HSE06+SOC gives ullmannite-type IrSbSe an intrinsic thermopower at 900 K of 457 uV/K.

r2SCAN+SOC predicts that rhombohedral CaBi$_{2}$Se$_{4}$ in R$\bar{3}$m, No. 166 (remark: The undoped crystal's own electrons and holes change the coefficient by 10 μV/K or more up to 10¹⁸ per cm³ at 600 K and up to 10¹⁹ at 900 K, and the second set's often at heavier doping and lower temperature too. Those values, of which some even have their sign reversed, hang on the gap, and on giving electrons and holes the same relaxation time. r2SCAN usually makes a gap too narrow. HSE06 gives these bands a gap of 0.58 eV) has an intrinsic thermopower at 300 K of -279 uV/K, an intrinsic thermopower at 600 K of -179 uV/K and an intrinsic thermopower at 900 K of -135 uV/K.

r2SCAN+SOC predicts that monoclinic RbAuBr$_{3}$ in C2/m, No. 12 (remark: The undoped crystal's own electrons and holes change the coefficient by 10 μV/K or more up to 10¹⁹ per cm³ at 600 K and up to 10²⁰ at 900 K, and the second set's often at heavier doping and lower temperature too. Those values, of which some even have their sign reversed, hang on the gap, and on giving electrons and holes the same relaxation time. r2SCAN usually makes a gap too narrow. HSE06 gives these bands a gap of 0.76 eV) has a Seebeck coeff. (intrinsic, 3rd most conductive direction, 300 K) of 854 uV/K, a Seebeck coeff. (intrinsic, 3rd most conductive direction, 600 K) of 562 uV/K and a Seebeck coeff. (intrinsic, 3rd most conductive direction, 900 K) of 445 uV/K.

HSE06+SOC predicts that orthorhombic SnSiP$_{3}$ in Pnma, No. 62 has a Seebeck coefficient along c at zero doping and T = 300 K of -4 uV/K, a Seebeck coefficient along c at zero doping and T = 600 K of -9 uV/K and a Seebeck coefficient along c at zero doping and T = 900 K of -14 uV/K.

r2SCAN+SOC gives HoNiSb in F-43m (remark: The undoped crystal's own electrons and holes change the coefficient by 10 μV/K or more up to 10¹⁹ per cm³ at 600 K and up to 10²⁰ at 900 K, and the second set's often at heavier doping and lower temperature too. Those values hang on the gap, and on giving electrons and holes the same relaxation time. In the DFT code and without spin-orbit coupling, HSE06 gives these bands a gap of 0.44 eV) an intrinsic thermopower at 300 K of 144 uV/K, an intrinsic thermopower at 600 K of 61 uV/K and an intrinsic thermopower at 900 K of 27 uV/K.

r2SCAN+SOC gives rhombohedral Ba$_{2}$NCl in R$\bar{3}$m, No. 166 (remark: The undoped crystal's own electrons and holes change the coefficient by 10 μV/K or more up to 10¹⁸ per cm³ at 900 K, and the second set's often at heavier doping and lower temperature too. Those values hang on the gap, and on giving electrons and holes the same relaxation time. r2SCAN usually makes a gap too narrow. HSE06 gives these bands a gap of 1.88 eV) an undoped a-axis Seebeck coefficient at 600 K of -674 uV/K, an undoped a-axis Seebeck coefficient at 900 K of -520 uV/K, a Seebeck coefficient along c at zero doping and T = 600 K of -859 uV/K and a Seebeck coefficient along c at zero doping and T = 900 K of -656 uV/K.

HSE06+SOC gives cubic ZrPdSn in F$\bar{4}$3m, No. 216 an intrinsic thermopower at 300 K of -337 uV/K, an intrinsic thermopower at 600 K of -179 uV/K and an intrinsic thermopower at 900 K of -123 uV/K.

r2SCAN+SOC predicts that trigonal W$_{2}$MoSe$_{4}$S$_{2}$ in P3m1, No. 156 (remark: The undoped crystal's own electrons and holes change the coefficient by 10 μV/K or more up to 10¹⁸ per cm³ at 600 K and up to 10¹⁹ at 900 K, and the second set's often at heavier doping and lower temperature too. Those values, of which some even have their sign reversed, hang on the gap, and on giving electrons and holes the same relaxation time. r2SCAN usually makes a gap too narrow. HSE06 gives these bands a gap of 0.84 eV) has an intrinsic thermopower at 300 K of -203 uV/K, an intrinsic thermopower at 600 K of -164 uV/K and an intrinsic thermopower at 900 K of -137 uV/K.

r2SCAN+SOC predicts that orthorhombic BiCuSCl$_{2}$ in Cmcm, No. 63 (remark: The undoped crystal's own electrons and holes change the coefficient by 10 μV/K or more up to 10¹⁹ per cm³ at 600 K and up to 10²⁰ at 900 K, and the second set's often at heavier doping and lower temperature too. Those values, of which some even have their sign reversed, hang on the gap, and on giving electrons and holes the same relaxation time. r2SCAN usually makes a gap too narrow. HSE06 gives these bands a gap of 1.26 eV) has an undoped a-axis Seebeck coefficient at 300 K of -696 uV/K, an undoped a-axis Seebeck coefficient at 600 K of -410 uV/K, an undoped a-axis Seebeck coefficient at 900 K of -309 uV/K, a Seebeck coefficient S$_{b}$ of the undoped material at 300 K of 610 uV/K, a Seebeck coefficient S$_{b}$ of the undoped material at 600 K of 284 uV/K and a Seebeck coefficient S$_{b}$ of the undoped material at 900 K of 162 uV/K.

r2SCAN+SOC predicts that tetragonal SrAg$_{2}$Ge$_{2}$ in I4/mmm, No. 139 (remark: The undoped crystal's own electrons and holes change the coefficient by 10 μV/K or more up to 10²⁰ per cm³ at 300 K, up to 10²¹ at 600 K and up to 10²¹ at 900 K, and the second set's often at heavier doping and lower temperature too. Those values hang on the overlap, and on giving electrons and holes the same relaxation time. r2SCAN can close a real gap) has an undoped a-axis Seebeck coefficient at 300 K of -2 uV/K, an undoped a-axis Seebeck coefficient at 600 K of -3 uV/K, an undoped a-axis Seebeck coefficient at 900 K of -3 uV/K, a Seebeck coefficient along c at zero doping and T = 300 K of 6 uV/K, a Seebeck coefficient along c at zero doping and T = 600 K of 11 uV/K and a Seebeck coefficient along c at zero doping and T = 900 K of 15 uV/K.

HSE06+SOC gives orthorhombic TaRuP in Pnma, No. 62 an undoped a-axis Seebeck coefficient at 300 K of -13 uV/K, an undoped a-axis Seebeck coefficient at 600 K of -21 uV/K, an undoped a-axis Seebeck coefficient at 900 K of -24 uV/K, a Seebeck coefficient S$_{b}$ of the undoped material at 300 K of 0 uV/K, a Seebeck coefficient S$_{b}$ of the undoped material at 600 K of 0 uV/K and a Seebeck coefficient S$_{b}$ of the undoped material at 900 K of -2 uV/K.

HSE06+SOC predicts that famatinite Cu$_{3}$SbS$_{4}$ in I$\bar{4}$2m, No. 121 has an intrinsic thermopower at 300 K of -246 uV/K, an intrinsic thermopower at 600 K of -59 uV/K and an intrinsic thermopower at 900 K of 1 uV/K.

r2SCAN+SOC gives trigonal K$_{2}$PdC$_{2}$ in P$\bar{3}$m1, No. 164 an intrinsic thermopower at 900 K of -201 uV/K.

HSE06+SOC predicts that tetragonal Ga$_{2}$GeSe in I$\bar{4}$2d, No. 122 has an intrinsic thermopower at 900 K of -470 uV/K.

r2SCAN+SOC predicts that triclinic CaAs$_{3}$ in P$\bar{1}$, No. 2 (remark: The undoped crystal's own electrons and holes change the coefficient by 10 μV/K or more up to 10¹⁹ per cm³ at 300 K, up to 10²⁰ at 600 K and up to 10²⁰ at 900 K, and the second set's often at heavier doping and lower temperature too. Those values, of which some even have their sign reversed, hang on the overlap, and on giving electrons and holes the same relaxation time. r2SCAN can close a real gap) has a Seebeck coeff. (intrinsic, 3rd most conductive direction, 300 K) of -17 uV/K, a Seebeck coeff. (intrinsic, 3rd most conductive direction, 600 K) of -9 uV/K and a Seebeck coeff. (intrinsic, 3rd most conductive direction, 900 K) of -34 uV/K.

r2SCAN+SOC predicts that NaAlGe in P4/nmm (remark: The undoped crystal's own electrons and holes change the coefficient by 10 μV/K or more up to 10²⁰ per cm³ at 300 K, up to 10²¹ at 600 K and up to 10²¹ at 900 K, and the second set's often at heavier doping and lower temperature too. Those values hang on the overlap, and on giving electrons and holes the same relaxation time. r2SCAN can close a real gap. HSE06 gives these bands no gap) has an undoped a-axis Seebeck coefficient at 300 K of 35 uV/K, an undoped a-axis Seebeck coefficient at 600 K of 51 uV/K, an undoped a-axis Seebeck coefficient at 900 K of 50 uV/K, a Seebeck coefficient along c at zero doping and T = 300 K of 63 uV/K, a Seebeck coefficient along c at zero doping and T = 600 K of 86 uV/K and a Seebeck coefficient along c at zero doping and T = 900 K of 56 uV/K.

r2SCAN+SOC predicts that CuSnAsS4 in Imma (remark: The undoped crystal's own electrons and holes change the coefficient by 10 μV/K or more up to 10¹⁸ per cm³ at 300 K, up to 10¹⁹ at 600 K and up to 10²⁰ at 900 K, and the second set's often at heavier doping and lower temperature too. Those values, of which some even have their sign reversed, hang on the gap, and on giving electrons and holes the same relaxation time. r2SCAN usually makes a gap too narrow. HSE06 gives these bands a gap of 0.66 eV) has a Seebeck coefficient along c at zero doping and T = 300 K of -412 uV/K, a Seebeck coefficient along c at zero doping and T = 600 K of -253 uV/K and a Seebeck coefficient along c at zero doping and T = 900 K of -190 uV/K.

r2SCAN+SOC predicts that orthorhombic YAsTe in Pnma, No. 62 (remark: The undoped crystal's own electrons and holes change the coefficient by 10 μV/K or more up to 10²¹ per cm³ at 300 K, up to 10²¹ at 600 K and up to 10²¹ at 900 K, and the second set's often at heavier doping and lower temperature too. Those values, of which some even have their sign reversed, hang on the overlap, and on giving electrons and holes the same relaxation time. r2SCAN can close a real gap. HSE06 gives these bands no gap) has a Seebeck coefficient S$_{b}$ of the undoped material at 300 K of -20 uV/K, a Seebeck coefficient S$_{b}$ of the undoped material at 600 K of -46 uV/K and a Seebeck coefficient S$_{b}$ of the undoped material at 900 K of -64 uV/K.

HSE06+SOC predicts that cubic RhAsTe in P2$_{1}$3, No. 198 has an intrinsic thermopower at 600 K of 542 uV/K and an intrinsic thermopower at 900 K of 317 uV/K.

r2SCAN+SOC predicts that tetragonal Ba$_{4}$SbPO in I4mm, No. 107 (remark: The undoped crystal's own electrons and holes change the coefficient by 10 μV/K or more up to 10¹⁸ per cm³ at 900 K, and the second set's often at heavier doping and lower temperature too. Those values hang on the gap, and on giving electrons and holes the same relaxation time. r2SCAN usually makes a gap too narrow. HSE06 gives these bands a gap of 1.07 eV) has an intrinsic thermopower at 600 K of -157 uV/K and an intrinsic thermopower at 900 K of -159 uV/K.

r2SCAN+SOC predicts that orthorhombic Sr$_{3}$As$_{4}$ in Fdd2, No. 43 (remark: The undoped crystal's own electrons and holes change the coefficient by 10 μV/K or more up to 10¹⁸ per cm³ at 600 K and up to 10¹⁹ at 900 K, and the second set's often at heavier doping and lower temperature too. Those values, of which some even have their sign reversed, hang on the gap, and on giving electrons and holes the same relaxation time. r2SCAN usually makes a gap too narrow. HSE06 gives these bands a gap of 1.12 eV) has an undoped a-axis Seebeck coefficient at 600 K of -432 uV/K, an undoped a-axis Seebeck coefficient at 900 K of -297 uV/K, a Seebeck coefficient S$_{b}$ of the undoped material at 600 K of -570 uV/K, a Seebeck coefficient S$_{b}$ of the undoped material at 900 K of -449 uV/K, a Seebeck coefficient along c at zero doping and T = 600 K of -256 uV/K and a Seebeck coefficient along c at zero doping and T = 900 K of -218 uV/K.

HSE06+SOC gives tetragonal BaCu$_{2}$Se$_{2}$ in I4/mmm, No. 139 an intrinsic thermopower at 600 K of -335 uV/K and an intrinsic thermopower at 900 K of -308 uV/K.

HSE06+SOC gives tetragonal Ca$_{2}$ZnSbN in P4/mmm, No. 123 an intrinsic thermopower at 300 K of 15 uV/K, an intrinsic thermopower at 600 K of 25 uV/K and an intrinsic thermopower at 900 K of 24 uV/K.

HSE06+SOC predicts that orthorhombic BaMoON$_{2}$ in C222$_{1}$, No. 20 has an undoped a-axis Seebeck coefficient at 900 K of -569 uV/K, a Seebeck coefficient S$_{b}$ of the undoped material at 900 K of -611 uV/K and a Seebeck coefficient along c at zero doping and T = 900 K of -743 uV/K.